{"compound": "In4N2PSb", "space_group": "P3m1", "system": "biaxial ε_∥ = -2%, (0001) plane", "method": "CHGNet 0.3.0 (machine-learned potential)", "remark": "doubtful: it relaxed to a cell whose proportions differ from the given one's by over 8%", "atomic volume [Å3/atom]": 22}
{"compound": "TiW2", "space_group": "P-3m1", "method": "GGA-PBEsol", "phonon resistivity ρ_ph perpendicular to c at T = 300 K [μΩ cm]": 13.91, "phonon resistivity ρ_ph parallel to c at T = 300 K [μΩ cm]": 15.06, "electron-phonon coupling strength λ": 0.456, "mean free path l_e of conduction electrons at 300 K [nm]": 5.385}
{"compound": "CoPdNi4", "space_group": "F-43m", "method": "HSE06", "remark": "doubtful: the run may have ended in a false, metastable or unconverged electronic or spin state", "lowest zone-centre optic mode frequency (negative when imaginary) [1/cm]": -331.8}
{"compound": "Sc3In3TiSe8", "space_group": "R-3m", "method": "GGA-PBEsol", "atomic volume [Å3/atom]": 25}